a Ge dangling bond (backed by two Ge and one O) near the interface of Al2O3 on Ge(001), 0.3 Å into the Ge from interface 2, the lower (001) face of Ge against Al2O3, total charge +1, reaction: Ge-H + H on an anion → bare Ge + H2 by HISS (remark: one path at one site in one model; not checked against measurements) -> energy of the initial state relative to the neutral dangling bond alone, H2 in the gas and a hole at the valence edge of Ge -1.45 eV, energy of the transition state relative to the neutral dangling bond alone, H2 in the gas and a hole at the valence edge of Ge 0.09 eV
beta-Si3N4 (P6_3/m, #176), Si_i, charge +1, spin 1/2, about S6 symmetry, nucleus: N with 3 Si at 1.75 to 1.77 Å, 2.52 Å from the atom with the most spin, mean of 6 alike by HSE06 -> net p spin on the atom (in its PAW sphere) 0.009 electrons
low-density amorphous InGaZnO4 (5.24 g/cm³), Ga atom (bonded to 4 O; 2.68 Å from the defect) at an O vacancy holding two H (charge 0; as two H on metals; the missing O was bonded to 2 Ga and 1 Zn; nearest metals Zn at 1.7 Å, Ga at 2.0 Å, Ga at 2.7 Å, Zn at 2.8 Å and Zn at 3.5 Å) by HSE06 on r2SCAN geometries (remark: such values missed their lab check; a learned potential made the glass; includes a lasting rearrangement of the glass; the sign means little, as η is near 1) -> quadrupole coupling C_Q of ⁷¹Ga 30.1 MHz
the aqueous cleavage of the Si-O bond of Si(OSiH3)F2-OSiH3 (a cluster model of SiO2) by HF, 1 further explicit water, etchant at 1 mol/L, associative path by DLPNO-CCSD(T)/CBS//B3LYP-D4 plus ωB97M-V/SMD solvation (remark: this method missed its lab check; the change with temperature is unreliable) -> log10 of the Eyring rate per bond in s⁻¹ (80 °C, 1 mol/L of etchant) 2.8